First-principles data

Q: What does ωB97X-V give for the first-order saddle point on the gas-phase ligand-exchange pathway from RuOF4 + Zn(C2H5)2 to RuO(C2H5)F3 + Zn(C2H5)F (on the singlet potential energy surface)?
A: The imag. freq. (abs. value) is 124 cm^-1 and the sum of Hirshfeld atomic charges Σq over the fragment from reactant 1 is -0.01 e.